DFT results

* beta-silver(I) molybdate: RPBE (remark: of the electrons alone, at long wavelengths) refraction index 2.15, optical birefringence 0.000